Q: What does r2SCAN+rVV10 give for ZrO$_2$, antipolar o-phase (Pbca), Ca on 3.12% of cation sites, 1.56% of O sites vacant for charge compensation and another 3.12% of O sites vacant without compensation (σ = 0, single SQS configuration, Zr$_{31}$CaO$_{61}$) (remark: not checked against measurements)?
A: The energy referenced to the polar Pca21 structure is -11.3 meV per formula unit.

Q: What does GGA-PBEsol give for the tetragonal (P42/nmc) phase of Hf$_{0.5}$Zr$_{0.5}$O$_2$ with cation-site Sc on 3.12% of cation sites and anion-site H on 1.56% of anion sites (σ = 0, single SQS configuration, Zr$_{16}$Hf$_{15}$ScO$_{63}$H) (remark: the same calculation in r2SCAN+rVV10 missed its lab check)?
A: The energy referenced to the polar Pca21 structure is 48.0 meV per formula unit.

Task: estimate the r²SCAN result for O-deficient, Na-doped monoclinic Hf$_{0.5}$Zr$_{0.5}$O$_2$ (P21/c), 6.25% of cation sites holding Na and 4.69% of O sites empty for charge neutrality (σ = 0, single SQS configuration, Hf$_{15}$Zr$_{15}$Na$_2$O$_{61}$) (remark: not checked against measurements).
Answer: energy referenced to the polar Pca21 structure -55.6 meV per formula unit